| Formula | Space group | System | Method | Result |
|---|---|---|---|---|
| CH2ClI | Pna21, no. 33 | +0.5% biaxial strain in the (001) plane | r2SCAN+D3(BJ) | largest Cl–ligand distance in the first coordination shell 1.770 Å |
| C14H30Cl2N4O8 | P1 | at 1 GPa | rVV10 | largest Cl–ligand distance in the first coordination shell 1.496 Å; relative volume change -4.568 % |
| C2Cl2FNS | P212121, no. 19 | +3.6% biaxial strain in the (001) plane | HSE06+D3 | largest Cl–ligand distance in the first coordination shell 1.750 Å; relative change in the (001) interplanar spacing -2.832 % |
| C6Al2Cl10N2S4 | P-1, no. 2 | at 4.5 GPa | HSE06+D3 | largest Cl–ligand distance in the first coordination shell 2.162 Å; relative volume change -21.05 % |
| C4Cl4S3 | P-1, no. 2 | -1.5% biaxial strain in the (001) plane | HSE06+D3 | largest Cl–ligand distance in the first coordination shell 2.033 Å; relative change in the (001) interplanar spacing 0.749 % |
| C7H7ClO4 | P-1, no. 2 | +1.5% biaxial strain in the (010) plane | HSE06+D3 | largest Cl–ligand distance in the first coordination shell 1.722 Å |
| AlYCl6 | C2, no. 5 | +2% biaxial strain in the (001) plane | HSE06+D3 | largest Cl–ligand distance in the first coordination shell 2.659 Å; relative change in the (001) interplanar spacing -0.771 % |
| elemental chlorine | Cmce, no. 64 | at 1.5 GPa | HSE06+D3 | largest Cl–ligand distance in the first coordination shell 1.970 Å; relative volume change -17.54 % |
| hafnium(IV) chloride | P2/c, no. 13 | +2% biaxial strain in the (001) plane | rev-vdW-DF2 | largest Cl–ligand distance in the first coordination shell 2.660 Å; relative change in the (001) interplanar spacing -0.914 % |
| CuClI | P-1, no. 2 | +0.75% uniaxial strain along [100] | r2SCAN+D3(BJ) | largest Cl–ligand distance in the first coordination shell 2.308 Å; average transverse strain -0.144 % |